Calculated properties

additional I adatom on Rh(111) already carrying 5.0 I atoms/nm² (1.01 nm² cell) was studied in rev-vdW-DF2, where its shortest I-Rh distance (adsorbate I, surface Rh) equals 2.66 angstrom.